Simulation summary

TASK on r2SCAN geometries run on Zn2SnO4 (P4122) with Ge on 6.25% of the Zn sites (1.5×10²¹ cm⁻³), periodic array of neutral dopants, site beside 4 O, at the undoped r2SCAN lattice, site symmetry 2, no spin-orbit coupling (remark: not checked against measurements; another form is close in energy, and other methods may prefer it) finished: computed Ē(Ge s, gap) − EV = 2.02 eV, computed minimum energy of the Ge s in-gap band above the VBM = 1.71 eV, computed E_top − E_VBM of the Ge s in-gap band = 2.08 eV, occupation of the in-gap Ge s state = 100 %, Ge-atom weight of the Ge s gap level = 30 %
hybrid DFT (HSE06) run on an O vacancy near the interface of GeO2 on Ge(110), 5.2 Å into the amorphous GeO2 from interface 1, at a site bonded to 2 Ge (remark: one site in one model; one charge is only metastable; this method missed its lab check) finished: ε(+2/+1) − E_VBM, Ge = -0.31 eV, distance of the (+2/+1) trap level below EC of Ge = 0.98 eV, Fermi level above the amorphous GeO2 VBM at which charge states +2 and +1 have equal formation energy = 2.98 eV, thermodynamic transition level (+2/+1), energy below the conduction band minimum of amorphous GeO2 = 2.21 eV, ε(+2/0) − E_VBM, Ge = -0.98 eV, distance of the (+2/0) trap level below EC of Ge = 1.65 eV
HSE06 ΔSCF on r2SCAN geometries run on wurtzite gallium mononitride (P6_3mc, hexagonal), N vacancy defect complexed with Ga-site Sc, charge +1, atom: Ga with 3 N at 1.92 to 1.95 Å, 2.0 Å from the defect (remark: such values missed their lab check, which had only other elements) finished: binding-energy shift of the Ga 2p photoemission peak from its position in the defect-free material = 0.66 eV
hybrid DFT (HSE06) run on O vacancy near the interface of SiO2 on Si0.75Ge0.25(110) strained to Si, site in the amorphous SiO2 film, 2.4 Å off interface 1, CN = 2 (Si) (remark: one site in one model; one charge is only metastable; not converged with the cell's size; this method missed its lab check) finished: (+2/0) charge transition level above the VBM of Si0.75Ge0.25 = -1.22 eV, E_CBM(Si0.75Ge0.25) − ε(+2/0) = 2.11 eV, Fermi level above the amorphous SiO2 VBM at which charge states +2 and 0 have equal formation energy = 2.60 eV, thermodynamic transition level (+2/0), energy below the conduction band minimum of amorphous SiO2 = 4.88 eV
DFT (PBEsol) run on P diffusion in bulk hcp Ru (remark: the same calculation in r2SCAN missed its lab check) finished: activation energy for diffusion (including any defect formation energy) = 3.96 eV
binary-encounter-Bethe (BEB) theory on G0W0 levels//ωB97X-D3(BJ) run on gaseous MoCp2Cl2, name: dichlorobis(cyclopentadienyl)molybdenum (remark: not checked against measurements) finished: electron-impact ionisation rate coefficient for Maxwellian electrons at kT = 2 eV = 2.1e-15 m³/s, electron-impact ionisation rate coefficient for Maxwellian electrons at kT = 3 eV = 1.3e-14 m³/s, electron-impact ionisation rate coefficient for Maxwellian electrons at kT = 5 eV = 6.8e-14 m³/s, electron-impact ionisation rate coefficient for Maxwellian electrons at kT = 10 eV = 3e-13 m³/s
HSE06 on r2SCAN geometries run on amorphous In-Ga-Zn oxide (In:Ga:Zn = 2:3:1), O atom (bonded to 2 In and 1 Ga; 2.53 Å from the defect) at interstitial H (charge +1; as a hydroxyl; nearest metals Ga at 2.4 Å, Ga at 2.5 Å, In at 2.7 Å, Ga at 2.9 Å and Ga at 3.0 Å) (remark: such values missed their lab check; a learned potential made the glass) finished: nuclear quadrupole coupling constant C_Q of ¹⁷O = 4.58 MHz
r2SCAN molecular dynamics run on BN (F-43m), recoiling B atom, bonded to 4 N, 184-atom cell at 0 K, kicked along [-1 1 0.2], 43° from pointing at a bonded neighbour, on a line that passes 0.3 Å from the B atom 2.5 Å ahead finished: peak kinetic energy of the most energetic secondary recoil for a primary recoil of 11.9 eV = 1.6 eV, peak kinetic energy of the most energetic secondary recoil for a primary recoil of 14.3 eV = 1.8 eV, peak kinetic energy of the most energetic secondary recoil for a primary recoil of 17.2 eV = 2.1 eV, peak kinetic energy of the most energetic secondary recoil for a primary recoil of 20.6 eV = 5.6 eV, peak kinetic energy of the most energetic secondary recoil for a primary recoil of 24.8 eV = 4.1 eV, peak kinetic energy of the most energetic secondary recoil for a primary recoil of 27.1 eV = 3.4 eV
hybrid DFT (HSE06) run on cubic ordered ZnSe0.25S0.75 (P-43m, cubic), Zn-site W, ordered alloy finished: distance between W and its nearest neighbor S in the -1 charge state = 2.37 angstrom, off-center distance of the W dopant, charge state -1 = 0.48 angstrom
G0W0@ωB97X-D3(BJ)//ωB97X-D3(BJ) run on gaseous AlF3(py), name: trifluoro(pyridine)aluminium (remark: not checked against measurements) finished: binding energy of occupied level 8, counted from the highest, with levels of like energy grouped = 14.5 eV, binding energy of occupied level 9, counted from the highest, with levels of like energy grouped = 15.2 eV, binding energy of occupied level 10, counted from the highest, with levels of like energy grouped = 15.4 eV, binding energy of occupied level 11, counted from the highest, with levels of like energy grouped = 16.0 eV, binding energy of occupied level 12, counted from the highest, with levels of like energy grouped = 16.4 eV, binding energy of occupied level 13, counted from the highest, with levels of like energy grouped = 16.7 eV
PBEsol ΔSCF on r2SCAN+rVV10 geometries run on bare TiN(100), Si atom (in Br3Si; bonded to 3 Br, and to Ti of the surface) of reacted SiBr4 (split into Br3Si (on Ti) and Br (on Ti)), coverage 0.86 per nm² (remark: not checked against measurements; other products may be lower) finished: XPS chemical shift of Si 2p3/2 vs. Si bonded to 4 Br in SiBr4(g) (adsorbate-free surface work function added) = -4.97 eV
r2SCAN+rVV10 run on a single Co adatom on one layer of pseudomorphic Pd on Cu(100) (remark: this method missed its lab check on metal adatoms; the adatom is partly embedded, or the surface buckles under it; the added element's arrangement is assumed) finished: adatom adsorption energy, E_ads = E(slab+atom) − E(slab) − E(atom) = -3.870 eV